{"compound": "substitutional Zn on the Ga site near the interface of Si₃N₄ on the polar faces of GaN", "system": "3.5 Å into the GaN from interface 1, the Ga face, (0001), of GaN against Si3N4", "method": "TASK", "remark": "one site in one model; shallow levels aren't counted", "stable charge state at the VBM of GaN [e]": 0.00, "lowest-energy charge state with the Fermi level at the GaN CBM [e]": -1}
{"compound": "an N vacancy with added H near the interface of SiO2 on GaN(1-100)", "system": "0.5 Å into the GaN from interface 1", "method": "HISS", "remark": "one site in one model; shallow levels aren't counted; the passivant doesn't stay bonded at the defect; includes a wider rearrangement of the stack; its depth differs with its charge", "stable charge state at the VBM of GaN [e]": 4, "lowest-energy charge state with the Fermi level at the GaN CBM [e]": -2}